Calculated properties

compound & symmetry & functional & remark & result \\
\hline
ZnAgLa$_{2}$ & #25 & r²SCAN & - & mean Bader basin volume V$_{Bader}$ of La 25.1 Å3; mean Bader basin volume V$_{Bader}$ of Ag 29.0 Å3; mean Bader basin volume V$_{Bader}$ of Zn 26.4 Å3 \\
NiN$_{2}$H$_{6}$Br$_{2}$ & #12 & r²SCAN+U+rVV10 & - & electron density-of-states effective mass 7.9 m_0; N$_{C}$ (300 K) 5.6e+20 cm⁻³; E(next same-spin CB) − E(lowest CB) 0.57 eV; hole effective mass 3.3 m_0; hole density-of-states effective mass 6.3 m_0; effective density of states in the valence band at 300 K 4e+20 cm⁻³ \\
RuNiScP$_{2}$ & #119 & r²SCAN & - & volume per atom 14 Å³ per atom \\
Cr2MnFe & F-43m & r²SCAN & - & ε$_{1}$ at 633 nm 18; ε$_{2}$ at 633 nm 22 \\
Re$_{2}$SCl$_{12}$ & #11 & r²SCAN+rVV10 & - & electron effective mass along [010] 19 m_0; conduction-band effective mass at 16° from [101] 24 m_0; conduction-band effective mass at 14° from [10$\bar{1}$] 36 m_0 \\
HfHgS$_{2}$ & #160 & HSE & - & computed E$_{gap}$ 0.4 eV \\
CaAgScF6 & P42nm & r²SCAN shifted to the HSE06 gap & - & refractive index at 589 nm (E ⊥ c) 1.50; RI at 589 nm (along c) 1.52 \\
KNd(SO4)2 & P-1 & HSE & 4f levels left out & computed E$_{gap}$ 7.5 eV \\